Within r2SCAN, BN in the cubic F-43m structure with 1.56% of the N atoms replaced by O (1.3×10²¹ cm⁻³) (periodic array of neutral dopants, at the undoped r2SCAN lattice, no spin-orbit coupling) (remark: the same calculation in HSE06 missed its lab check) is found to have a m*e,opt of the undoped host in the RBA at matched carrier density of 0.417 mₑ and an unscreened free-carrier plasma energy from rigid filling of the undoped host's conduction bands to the same electron concentration of 2.10 eV.